Computed values

(101)-oriented α-cristobalite SiO<sub>2</sub> with a single-silanol surface concentration of 4.9 × 10¹⁴ cm⁻², surface O atom (bonded to Si, and to In of the adsorbate; 0.5 Å below the adsorbate-free surface's top heavy atom) beside the adsorbed product of the step In-O-H* + Hf(NMe2)4 → In-O-Hf(NMe2)3* + HNMe2 (earlier: InMe3 binds at O-H and loses Me as CH4, then H2O replaces the grafted group's Me with OH, releasing CH4 (twice)), coverage 0.61 per nm² by HSE06 ΔSCF on r²SCAN+rVV10 geometries (remark: its lab check passed, but had no case like this; the product may have lower forms) → core-level O 1s binding energy (from the vacuum level of the adsorbate-free surface, calibrated to one measured line) 536.32 eV, core-level O 1s binding-energy shift (relative to the substrate's own line) -1.63 eV